First-principles data

r2SCAN meta-GGA run on amorphous 1:2:1 indium-gallium-zinc oxide, 18 In atoms, defect-free, quenched sample 6 (remark: not checked against measurements; a learned potential made the glass) finished: average initial-state chemical shift in In 1s binding energy for the 8 sites that are 5-fold coordinated by oxygen, referenced to the mean over all indium sites = 0.13 eV, average initial-state chemical shift in In 1s binding energy for the 9 sites that are 6-fold coordinated by oxygen, referenced to the mean over all indium sites = -0.09 eV